Crystal	Space group	Case	Theory	Remark	Result
monoclinic zirconium oxide	-	defect pair of Ti substituting for Zr and Ca substituting for Zr, charge -1, spin 1/2, about C1 symmetry, nucleus: O with 3 Zr at 2.05 to 2.18 Å, 2.76 Å from the atom with the most spin	r2SCAN on HSE06 geometries	this charge is never the stable one; in a test radical the isotropic part was over 25% off the all-electron value	¹⁷O isotropic hyperfine coupling constant -3.62 MHz; anisotropic ¹⁷O hyperfine coupling constant b (A∥ = a + 2b) -3.76 MHz
theta-aluminium oxide	C2/m	defect pair of Mg substituting for Al and Mg substituting for Al, charge 0, spin 1, on the Al site with 6 O at a mean 1.93 Å and the Al site with 6 O at a mean 1.93 Å, about Ci symmetry, nucleus: O with 3 Al at 1.77 to 1.88 Å, 2.61 Å from the atom with the most spin, mean of 2 alike	r2SCAN on HSE06 geometries	in a test radical the isotropic part was over 25% off the all-electron value	¹⁷O isotropic hyperfine coupling constant -6.39 MHz; anisotropic ¹⁷O hyperfine coupling constant b (A∥ = a + 2b) -5.78 MHz
monoclinic HfO2	P21/c	Te on O's site, charge -1, spin 1/2, on the O site with 3 Hf at a mean 2.08 Å, about C1 symmetry, nucleus: O with 3 Hf at 2.05 to 2.24 Å, 2.24 Å from the atom with the most spin	r2SCAN on HSE06 geometries	in a test radical the isotropic part was over 25% off the all-electron value	¹⁷O isotropic hyperfine coupling constant -5.72 MHz; anisotropic ¹⁷O hyperfine coupling constant b (A∥ = a + 2b) -1.93 MHz
hexagonal lanthanum(III) oxide	P3̄m1	Cr substituting for La, charge -2, spin 5/2, about C1 symmetry, nucleus: O with 1 Cr at 2.03 Å and 3 La at 2.35 to 2.43 Å, 2.03 Å from the atom with the most spin, mean of 2 alike	HSE	this charge is never the stable one; the ground state is unsure	¹⁷O isotropic hyperfine coupling constant 1.07 MHz; anisotropic ¹⁷O hyperfine coupling constant b (A∥ = a + 2b) 1.11 MHz; electric quadrupole interaction constant eQV_zz/h of O-17 -1.47 MHz; ηQ 0.88; site spin magnetisation (Voronoi-cell integration) 0.077 electrons; local s-channel spin population (PAW-sphere projection) -0.001 electrons
beta-Ga2O3	C2/m	Fe on Ga's site next to interstitial H, charge 0, spin 2, on the Ga site with 6 O at a mean 2.00 Å, about C1 symmetry, nucleus: O with 3 Ga at 1.84 to 2.03 Å and 1 Fe at 2.17 Å, 2.17 Å from the atom with the most spin	DD-PBE0 on HSE06 geometries	-	¹⁷O isotropic hyperfine coupling constant -10.4 MHz; anisotropic ¹⁷O hyperfine coupling constant b (A∥ = a + 2b) -2.05 MHz; site spin magnetisation (Voronoi-cell integration) 0.038 electrons
rutile germanium oxide	-	defect pair of H in an interstitial position and As substituting for Ge, charge +1, spin 1/2, about C1 symmetry, nucleus: O with 2 Ge at 1.88 to 1.89 Å and 1 As at 1.92 Å, 1.92 Å from the atom with the most spin	DD-PBE0 on HSE06 geometries	this charge is never the stable one	¹⁷O isotropic hyperfine coupling constant -118 MHz; anisotropic ¹⁷O hyperfine coupling constant b (A∥ = a + 2b) -14.2 MHz; electric quadrupole interaction constant eQV_zz/h of O-17 8.16 MHz; site spin magnetisation (Voronoi-cell integration) 0.089 electrons
alpha-quartz silicon dioxide	P3₂21	defect pair of Cu in an interstitial position and S substituting for O, charge 0, spin 1/2, about C1 symmetry, nucleus: O with 2 Si at 1.64 Å and 1 Cu at 2.15 Å, 2.15 Å from the atom with the most spin	r2SCAN on HSE06 geometries	this charge is never the stable one; in a test radical the isotropic part was over 25% off the all-electron value	¹⁷O isotropic hyperfine coupling constant -15.3 MHz; anisotropic ¹⁷O hyperfine coupling constant b (A∥ = a + 2b) -1.75 MHz
MgO (magnesia)	-	defect pair of a vacancy on the Mg sublattice and Al substituting for Mg, charge +1, spin 1, about C2v symmetry, nucleus: O with 5 Mg at 2.02 to 2.06 Å, 3.05 Å from the atom with the most spin, mean of 2 alike	HSE	-	¹⁷O isotropic hyperfine coupling constant -3.26 MHz; anisotropic ¹⁷O hyperfine coupling constant b (A∥ = a + 2b) -2.62 MHz; electric quadrupole interaction constant eQV_zz/h of O-17 -0.65 MHz; ηQ 0.86; site spin magnetisation (Voronoi-cell integration) 0.057 electrons; local s-channel spin population (PAW-sphere projection) 0.001 electrons
cubic yttrium(III) oxide	-	defect pair of F substituting for O and Ca substituting for Y, charge -1, spin 1/2, on the Y site with 6 O at a mean 2.28 Å, about C1 symmetry, nucleus: O with 4 Y at 2.21 to 2.28 Å, 2.25 Å from the atom with the most spin	HSE	-	¹⁷O isotropic hyperfine coupling constant -14.4 MHz; anisotropic ¹⁷O hyperfine coupling constant b (A∥ = a + 2b) -3.59 MHz; site spin magnetisation (Voronoi-cell integration) 0.067 electrons; local s-channel spin population (PAW-sphere projection) 0.002 electrons; p-orbital spin population in the atom's PAW sphere 0.014 electrons
HfZrO4	Pc	C on O's site next to La on Hf's site, polar orthorhombic phase, Hf and Zr in alternate (001) planes, charge 0, spin 1/2, on the O site with 2 Hf and 2 Zr at a mean 2.19 Å, about C1 symmetry, nucleus: O with 2 Hf at 2.02 to 2.23 Å and 1 Zr at 2.14 Å, 2.83 Å from the atom with the most spin	DD-PBE0 on HSE06 geometries	this charge is never the stable one	¹⁷O isotropic hyperfine coupling constant -6.78 MHz; anisotropic ¹⁷O hyperfine coupling constant b (A∥ = a + 2b) -3.48 MHz; electric quadrupole interaction constant eQV_zz/h of O-17 1.76 MHz; site spin magnetisation (Voronoi-cell integration) 0.026 electrons
ZrSiO4	I41/amd	F on O's site next to a vacancy of O, charge -2, spin 1/2, about Cs symmetry, nucleus: O with 1 Si at 1.73 Å and 2 Zr at 2.10 to 2.23 Å, 3.89 Å from the atom with the most spin, mean of 2 alike	HSE	-	¹⁷O isotropic hyperfine coupling constant -16.4 MHz; anisotropic ¹⁷O hyperfine coupling constant b (A∥ = a + 2b) -1.14 MHz; electric quadrupole interaction constant eQV_zz/h of O-17 -2.87 MHz; ηQ 0.87; site spin magnetisation (Voronoi-cell integration) 0.009 electrons; local s-channel spin population (PAW-sphere projection) 0.002 electrons